First-principles data

PBEsol predicts that the (001) rock-salt PbSe surface [Fm3̄m, no. 225] (film thickness 15.4 Å) has a surface energy σ of 0.26 J m-2.
PBEsol predicts that oxygen incorporated on the nitrogen sublattice (O_{N}) in willemite-II Si₃N₄ [I4̄3d, no. 220] (site fraction 1/16) (remark: doubtful) has a net magnetic moment of the simulation cell (spin only) of 0.173 Bohr magnetons and a largest atomic spin magnetic moment of 0.009 Bohr magnetons.
r2SCAN predicts that a neutral single vacancy (V_{Ru}) in hcp Ru [P6₃/mmc, no. 194] (36 atoms per supercell) has a density of electronic states g(E) within roughly 0.4 eV on either side of the Fermi level of 0.817 states/eV per atom.
PBE+D3(BJ) gives P substituting for Te in NbReS3Te [P3m1] (1 in 4) a unit-cell parameter a of 3.265 angstrom, a lattice parameter c of 12.07 angstrom, a mean distance between the dopant and its 3 nearest neighbours of 2.411 angstrom and a relative variation of the volume per atom of -0.949 %.
PBE gives the (100) face of PtNiGe₂ (platinum nickel germanide) [Pmn2₁, no. 31] (film thickness 5.4 Å) a density of electronic states g(E) within roughly 0.4 eV on either side of the Fermi level of 0.528 states/eV per atom.
r2SCAN predicts that PbMg5Te2Se4 [Cm] has a density ρ of 4.160 g cm⁻³, a mean nearest-neighbour (NN) spacing of 2.632 angstrom, a unit-cell parameter a of 19.82 angstrom, a lattice constant b of 4.392 angstrom, a lattice parameter c of 8.649 angstrom and a lattice parameter β (conventional cell) of 107.4 deg.
PBEsol predicts that InGa₆Sb₇ (indium gallium antimonide) [Imm2, no. 44] has a ΔHf of -0.11 eV/atom.
PBE+SOC gives selenium incorporated on the phosphorus sublattice (Se_{P}) (next to 4 B) in B₃AlP₄ [P4̄m2, no. 115] (dopant: Se, 25%) a theoretical energy separation between the highest filled and lowest empty states of 0.000 eV.